Calculated properties

CsBrF6 (space group R-3m), +3% uniaxial strain along [0001] by PBEsol (remark: doubtful) -> hole mass (harmonic mean over directions) 6.112 m_e
C2H6O6 (space group No. 14), under 3 GPa pressure by optPBE-vdW (remark: doubtful) -> hole mass (harmonic mean over directions) 1.620 m_e
V2OH2F2 (space group No. 15), sheared by +2.4% between the [010] and [001] axes by optB88-vdW (remark: doubtful) -> hole mass (harmonic mean over directions) 4.118 m_e
ZnPbSSe (space group No. 160), under 2 GPa pressure by rev-vdW-DF2 (remark: doubtful: the gap is so narrow that the bands may be inverted) -> hole mass (harmonic mean over directions) 0.406 m_e
Rb2SeCl4Br2 (space group I4/mmm) by r²SCAN -> hole mass (harmonic mean over directions) 1.521 m_e
β-Al2TiO5 (space group Cmcm), +1.2% biaxial strain in the (001) plane by r²SCAN -> hole mass (harmonic mean over directions) 1.016 m_e, energy relative to the unstrained cell 3.403 meV/atom, mean in-plane stress, positive in tension 4.698 GPa
AlAuS2 (space group No. 84) by PBEsol (remark: doubtful: it relaxed to a cell whose proportions differ from the given one's by over 8%) -> hole mass (harmonic mean over directions) 0.735 m_e, shear modulus (Hill average) 7.91 GPa, Young's modulus (Hill average) 19.73 GPa, elastic constant C11 15.84 GPa, elastic constant C12 3.78 GPa
Bi2Au2AgK2Fr (space group No. 12) by TASK -> hole mass (harmonic mean over directions) 0.439 m_e, median energy of the optical transitions 3.624 eV
Ga2ZnO4 spinel, +0.5% isotropic strain within the (001) plane by r²SCAN (remark: doubtful) -> hole mass (harmonic mean over directions) 1.604 m_e
wurtzite BeO by r²SCAN -> hole mass (harmonic mean over directions) 0.995 m_e
HgPb3STe3 (space group No. 160) by r²SCAN (remark: doubtful: the gap is so narrow that the bands may be inverted) -> hole mass (harmonic mean over directions) 0.757 m_e
LiLuO2 (space group I41/amd), +1.5% biaxial strain in the (110) plane, other dimensions held by TASK -> hole mass (harmonic mean over directions) 1.113 m_e
MoPbBa2O6 (space group No. 12) by LDA (remark: doubtful) -> hole mass (harmonic mean over directions) 0.376 m_e
SiO2 (space group No. 14) by HSE06 (remark: doubtful) -> hole mass (harmonic mean over directions) 2.745 m_e
C12O12Ru4S4 (space group No. 217), under 3 GPa pressure by optB88-vdW (remark: doubtful) -> hole mass (harmonic mean over directions) 4.268 m_e
C3H4I2O2 (space group P21/c), at 1 GPa by LDA -> hole mass (harmonic mean over directions) 1.962 m_e